Computed values

| Formula | Symmetry | System | Functional | Result | measured |
|---|---|---|---|---|---|
| cubic BaSnO3 | Pm-3m | temperature: 300, grain: 20 | r2SCAN meta-GGA | r2SCAN Boltzmann-transport lattice thermal conductivity κl along the best-conducting direction at room temperature 8.71 W/(m·K); average LTC at room temperature excluding isotope scattering, from r2SCAN Boltzmann transport calculations 8.81 W/(m·K); fractional four-phonon contribution to the inverse lifetime of heat-carrying phonons at room temperature from Boltzmann transport theory at the r2SCAN level 11.5 %; thermal-conductivity-weighted median phonon mean free path at room temperature from r2SCAN BTE calculations 16.2 nm; phononic thermal conductivity κph parallel to the crystallographic a axis at room temperature from the BTE at the r2SCAN level 8.71 W/(m·K); κ_lat,b (300 K, BTE, r2SCAN) 8.71 W/(m·K) | thermal conductivity = 9.7 W/(m K) (cubic, ceramic, 298 K) |
| LiTiO2 | Fddd | - | r²SCAN+U | shear modulus G 91 GPa; Young's modulus (Y) 224 GPa | - |
| ordered HgSe0.5S0.5 | I-42d | - | r2SCAN meta-GGA | density 7.64 g cm⁻³; signed distance to the hull of all other phases (positive above) 13 meV/atom; D(EF) 0.01 per eV per atom | - |
| Li2GaGeO3N | P21 | - | r2SCAN meta-GGA | electron effective mass m* 0.41 mₑ | - |
| EuBe8As2P4 | Immm | - | r²SCAN+rVV10 | shear modulus G 60 GPa; Young's modulus (Y) 147 GPa | - |
| Ba2Mg2TiP4 | P4_2/mcm | - | r²SCAN+rVV10 | magnetization M 0.00 μB/atom | - |
| Cs6Cd6Te11 | P1 | no spin | r²SCAN+rVV10 | calculated band gap 0.51 eV | - |
| Pb3CdTe4 | Pm-3m | - | r²SCAN+rVV10 | cell volume per atom 32.5 A^3/atom | - |